Simulation summary

At the AM05 level, the (010) surface of TiNbMoCo (Imm2) (8.5 Å film) (remark: doubtful: it includes the strain energy of another functional's geometry) shows a surface energy per unit area of 2.5 J/m².

At the r2SCAN+D3(BJ)-ATM level, the (100) surface of SrInN (P4/nmm) (5.8 Å film) shows a surface energy per unit area of 1.1 J/m².

According to r²SCAN, the (010) surface of Y6BiSe5 (C2/m) (12.3 Å film) has a surface energy per unit area of 0.9 J/m².

According to WC, the (010) facet of Hf2O (Pnnm, orthorhombic) (8.5 Å slab) (remark: doubtful: it includes the strain energy of another functional's geometry) has a surface energy per unit area of 2.7 J/m².

According to r²SCAN, the (010) surface of V3S4 (C2/m) (4.8 Å film) (remark: not the ground state) has a surface energy per unit area of 0.8 J/m².

According to PET-OMat-S (machine-learned potential), the (100) facet of CuScMg2 (I4/mmm, tetragonal) (6.7 Å slab) has a surface energy per unit area of 1.0 J/m².

According to HSE, the (110) surface of Ti3Mo2Pt (P4/mmm) (8.9 Å film) (remark: doubtful: it includes the strain energy of another functional's geometry) has a surface energy per unit area of 2.3 J/m².

According to GGA-PBEsol, the (100) surface of BaAg2SiS2Te2 (C2) (10.7 Å film) has a surface energy per unit area of 0.2 J/m².

According to mBEEF, the (100) facet of NiLaGe (P4/nmm, tetragonal) (8.4 Å slab) (remark: doubtful: it includes the strain energy of another functional's geometry) has a surface energy per unit area of 1.0 J/m².

At the HISS level, the (11-20) surface of PdPt2NiGe2 (P3m1) (6.0 Å film) (remark: doubtful: it includes the strain energy of another functional's geometry) shows a surface energy per unit area of 1.6 J/m².

At the r2SCAN+D3(BJ) level, the (11-20) facet of RbBrF2 (R-3m, rhombohedral) (4.6 Å slab) shows a surface energy per unit area of 0.2 J/m².

According to HSE, the (110) facet of Ir5MoV4 (P4/mmm, tetragonal) (7.7 Å slab) (remark: doubtful: it includes the strain energy of another functional's geometry) has a surface energy per unit area of 3.4 J/m².

At the optPBE-vdW level, the (11-20) surface of Ca2Mg6Y (P6/mmm) (13.6 Å film) (remark: doubtful: it includes the strain energy of another functional's geometry) shows a surface energy per unit area of 0.8 J/m².

At the HISS level, the (100) facet of ordered Mg0.5Zn0.5O (P4/nmm, tetragonal) (4.5 Å slab) (remark: doubtful: it includes the strain energy of another functional's geometry) shows a surface energy per unit area of 2.3 J/m².

At the r2SCAN+rVV10 level, the (110) surface of Ni3Cu (P4/mmm) (8.7 Å film) shows a surface energy per unit area of 2.7 J/m².

According to HSE, the (110) facet of Cu5Pd4 (I4/mmm, tetragonal) (11.3 Å slab) (remark: doubtful: it includes the strain energy of another functional's geometry) has a surface energy per unit area of 1.4 J/m².